ReWS$_{2}$Se$_{2}$ in Cm, monoclinic
functional: SCAN+rVV10
remark: doubtful: it includes the strain energy of another functional's geometry
enthalpy of formation: -0.45 eV/atom

BaPtSn$_{2}$Si in I4mm, tetragonal
functional: PET-OMat-S (machine-learned potential)
enthalpy of formation: -0.63 eV/atom

Hg$_{2}$Be$_{3}$S$_{2}$Te$_{3}$ in Imm2, orthorhombic
functional: DFT-PBEsol
enthalpy of formation: -0.34 eV/atom

MgSrF2 in R-3m
functional: DFT-HSE06
enthalpy of formation: -2.31 eV/atom

TiNb$_{2}$Si$_{2}$C$_{5}$ in P3m1, trigonal
functional: DFT-PBEsol
enthalpy of formation: -0.02 eV/atom

Cd$_{2}$GeTe$_{4}$ in I$\bar{4}$, tetragonal
functional: WC
remark: doubtful: it includes the strain energy of another functional's geometry
enthalpy of formation: -0.20 eV/atom

MgCu$_{5}$ in Cmmm, orthorhombic
functional: DFT-PBEsol
enthalpy of formation: -0.02 eV/atom

InSnBi in F$\bar{4}$3m, cubic
functional: PET-OMat-S (machine-learned potential)
enthalpy of formation: 0.09 eV/atom

NaAg$_{3}$SnSe$_{4}$ in P$\bar{4}$3m, cubic
functional: SCAN
enthalpy of formation: -0.27 eV/atom

KAgTiF$_{6}$ in P312, trigonal
functional: DFT (LDA)
enthalpy of formation: -2.92 eV/atom

Mg2Sc2Zr in I4/mmm
functional: r2SCAN+SOC
enthalpy of formation: -0.06 eV/atom

Zr$_{2}$Mo$_{2}$C$_{3}$ in R$\bar{3}$m, rhombohedral
functional: DFT-HSE06
enthalpy of formation: -0.59 eV/atom